Crystal; Symmetry; System; Method; Remark; Result; measured
Be2Hg5Te7; Cm; neutral Hg vacancy (site 4 of 5), 42-atom cell, from the pure elements; mBEEF; doubtful: it includes the strain energy of another functional's geometry; formation energy 1.5 eV; -
B-type Sc2O3; C2/m; Y substituting for Sc (site 2 of 3), 1 in 18; HSE06 hybrid DFT; -; "calculated widest gap near the Fermi level 5.274 eV; calculated gap between filled and empty levels 5.274 eV"; undoped Sc2O3 (Ia-3): band gap = 6.0 eV (approximate)
monoclinic Ca₂FeN₂; C2/m, #12; S replacing N (SN) (next to 2 Fe), sublattice concentration 1/12; GGA-PBEsol; not the ground state; substitution energy -0.3 eV; -
tetragonal RbSrSb; P4/nmm, #129; (100) slab, d_slab = 11.2 Å; TASK; -; electron affinity 0.4 eV; -
tetragonal HfMoWO₉; P4mm, #99; -; HISS; -; "density of states within about 0.4 eV of the Fermi level 0.138 states/eV per atom; spin polarisation near the Fermi level -99.87 %; largest spin moment on one atom 0.581 μB"; -
hexagonal TaPd₃; P6₃/mmc, #194; (0001) slab, d_slab = 11.5 Å; HSE03; -; calculated band gap 0.0 eV; -
hexagonal Pd₆SnTe₂; P-62m, #189; -; GGA-PBEsol; -; "density of states within about 0.2 eV of the Fermi level 0.431 states/eV per atom; shear modulus (Hill average) 27.68 GPa; Young's modulus (Hill average) 78.05 GPa; elastic constant C11 211.8 GPa; elastic constant C12 146.4 GPa; elastic constant C13 121.9 GPa"; -
orthorhombic Ca₃Rh; Pnma, #62; (010) slab, d_slab = 9.3 Å; GGA-PBEsol; -; work function 2.7 eV; -
Ti2In2N; R-3m; (10-11) surface, 10.8 Å film; HSE06 hybrid DFT; doubtful: it includes the strain energy of another functional's geometry; surface energy 1.6 J/m2; -
monoclinic In₃Ga₃N₂As₄; Cm, #8; P replacing N (PN), sublattice concentration 1/6; r2SCAN meta-GGA; -; substitution energy -0.7 eV; -
tetragonal Ti₅Te₄; I4/m, #87; -; r2SCAN meta-GGA; -; density of states within about 0.4 eV of the Fermi level 0.849 states/eV per atom; -
monoclinic Ge₃As₂P; C2/m, #12; -; r2SCAN meta-GGA; -; calculated band gap 0.8 eV; -